Calculated properties

clean antimony-terminated silicon (001) surface, 2×1, reaction Si (adatom) + Sb (top layer) → Si (top layer) + Sb (adatom) (incorporation of an adatom), cell cross-section 2.36 nm² parallel to the surface
functional: HSE06-D3(BJ)//r2SCAN+rVV10
remark: not checked against measurements; includes a rearrangement of the surface; its electronic state is in doubt
energy change on incorporation (negative if favorable): -0.26 eV

bare GaN(11-20) surface, reaction Ge (adatom) + Ga (top layer) → Ge (top layer) + Ga (adatom) (incorporation of an adatom), cell cross-section 1.14 nm² parallel to the surface
functional: HSE06-D3(BJ)//r2SCAN+rVV10
remark: not checked against measurements
energy change on incorporation (negative if favorable): -0.56 eV

bare AlN(11-20) surface, reaction Sc (adatom) + Al (top layer) → Sc (top layer) + Al (adatom) (incorporation of an adatom), cell cross-section 1.07 nm² parallel to the surface
functional: r2SCAN+rVV10
remark: not checked against measurements; includes a rearrangement of the surface
energy change on incorporation (negative if favorable): -1.31 eV